Ti₃Zn₄Ge₃O₁₆ (P1) by r2SCAN → G 77 GPa
TaAgTeO₆ (P312) by HSE06 → calculated lowest direct bandgap 2.69 eV, calculated E_g (with SOC) 2.00 eV
CrB-type NiB, Hᵢ defect by r2SCAN → E_b of one added H atom -1.57 eV, effective volume of one added hydrogen atom 3.5 Å3, ΔM_tot of the cell on adding one H atom 0.00 μ_B
Ni31MnO32 (P2/m) by r²SCAN+U → G 106 GPa, Young's modulus 273 GPa